Simulation summary

isolated Zr atom on a suspended pristine 1T-ZrS$_{2}$ monolayer, at the first-order saddle point of the penetration path | r2SCAN+rVV10 (remark: the spin state depends on the k-mesh) | m$_{Hirshfeld}$(Zr) 0.11 μ_B | net spin moment 2 μ_B